Calculated properties

columbite-type magnesium metavanadate by r2SCAN -> shear elastic modulus 66.8 GPa, E-modulus 175 GPa, Poisson's ratio ν 0.31, density 4.07 g/cm³, K 148 GPa, universal anisotropy 0.59
rhombohedral AuMg4PdRh2 [No. 166] by r2SCAN -> imaginary dielectric function ε2 (interband only) at 3 eV 11, imaginary dielectric function ε2 (interband only) at 5 eV 4.1
Zr2RuPtBi2 [I-42d] by GW (G₀W₀@r2SCAN) -> theoretical smallest direct gap 0.96 eV, quasiparticle weight at the valence band maximum 0.76, quasiparticle weight at the conduction band minimum 0.80, theoretical Eg (with SOC) 0.88 eV, theoretical lowest direct bandgap including spin-orbit interaction 0.88 eV
Cu2AlBS4 [I-4] by r2SCAN -> bulk modulus B0 103 GPa
LaY3Al8 [P3m1] by r2SCAN -> real permittivity ε′ at 633 nm 2.3, imaginary part of the dielectric function at 633 nm 28
orthorhombic CaIrSb [No. 62], 193Ir Mössbauer resonance by r2SCAN -> iridium isomer shift referenced to metallic iridium -0.06 mm/s
tetragonal GeLa2P3Pt4 [No. 115] by r2SCAN -> average volume per atom 18.3 Å^3/atom
triclinic Br8NOs2 [No. 2] by r2SCAN+rVV10 -> electron density-of-states effective mass 5.8 m_e, effective conduction band density of states (300 K) 3.5e+20 cm⁻³, energy of the next same-spin conduction band above the lowest conduction band 0.21 eV, hole effective mass 2.4 m_e, hole DOS effective mass 3.2 m_e, effective density of states in the valence band at 300 K 1.4e+20 cm⁻³
monoclinic Bi2Cs3LaSe6 [No. 12] by r2SCAN -> electronic band gap at the r2SCAN level without SOC 2.32 eV
tetragonal FeIr9Sc2 [No. 123] by r2SCAN -> mean Bader effective charge QB of Sc 1.64 e, mean Bader effective charge QB of Fe 0.92 e, mean Bader effective charge QB of Ir -0.47 e
monoclinic Cl7CsHg3 [No. 12] by r2SCAN+rVV10 -> zz component of the Cs electric-field-gradient tensor in its principal axis system -12.1 ×10²¹ V/m², asymmetry parameter η of the Cs EFG tensor 0.03, magnitude of the Cs quadrupole coupling constant 1.00 MHz, highest zero-field quadrupole resonance frequency of the Cs nuclei 0.215 MHz
orthorhombic GaInSc2 [No. 51] by r2SCAN -> magnitude of the Ga quadrupole coupling constant 6.29 MHz, highest zero-field quadrupole resonance frequency of the Ga nuclei 3.35 MHz
orthorhombic CoIn2O8Te [No. 65] by r2SCAN+U -> largest local spin moment inside an integration sphere 2.45 Bohr magnetons
monoclinic CoFeP2 [No. 11] by r2SCAN -> minimum Fe–P interatomic distance 2.18 Å, minimum Co–P interatomic distance 2.21 Å
RbLiSO4 [P21/c] by r2SCAN -> bulk modulus B0 34 GPa
hcp Cd [P63/mmc] by r2SCAN -> DOS at the Fermi level 0.23 per eV per atom
Ba2OsH6 [Fm-3m] by r2SCAN -> band gap pressure coefficient 17.1 meV/GPa, theoretical band-gap deformation potential dE_g/d ln V -0.79 eV, theoretical volume deformation potential of the minimum direct band gap -1.59 eV, K 46.1 GPa
K2Pu2Cl7 [Cmmm] by r2SCAN+U -> K 3p PDOS per atom integrated over occupied states 5.9, occupied K 3p band centre relative to EF -15.39 eV, Pu 6d PDOS per atom integrated over occupied states 1.2, Pu 5f PDOS per atom integrated over occupied states 5.6, occupied Pu 5f band centre relative to EF -1.40 eV, Cl 3p PDOS per atom integrated over occupied states 5.5
rhombohedral Cl2La2Se [No. 166] by r2SCAN+rVV10 -> wavelength at the reflectance minimum 660 nm, reflectivity at the dip 29 %
triclinic O32VZr15 [No. 1] by r2SCAN+U -> K 193 GPa
tetragonal CoLa6Mg2N [No. 87] by r2SCAN -> product of resistivity and electron mean free path along the least favourable axis 33.6 ×10⁻¹⁶ Ω m²
narsarsukite (Na2O11Si4Ti) by r2SCAN shifted to the HSE06 gap -> RI (long-wavelength limit) 1.67, ε∞ 2.78, refractive index at 589 nm 1.70, long-wavelength birefringence 0.140, birefringence Δn at 589 nm 0.172, Abbe's number 29 [expt.: refractive index = 1.612 (narsarsukite, at 589 nm, tetragonal)]
cubic HfS8Sc6 [No. 225] by r2SCAN -> elastic stiffness constant C11 220 GPa, elastic stiffness constant C12 32.0 GPa, elastic stiffness constant C44 42.0 GPa
cubic BaBr8Na6 [No. 225] by r2SCAN+rVV10 -> zz component of the Na electric-field-gradient tensor in its principal axis system -0.181 ×10²¹ V/m², asymmetry parameter η of the Na EFG tensor 0.83, magnitude of the Na quadrupole coupling constant 0.454 MHz, highest zero-field quadrupole resonance frequency of the Na nuclei 0.252 MHz, zz component of the Ba electric-field-gradient tensor in its principal axis system 0.00 ×10²¹ V/m²